Calculated properties

According to PBEsol with ACBN0's U's, MnTe in P4/nmm has a mean ACBN0 U_p of the most electronegative anion of 3.2 eV.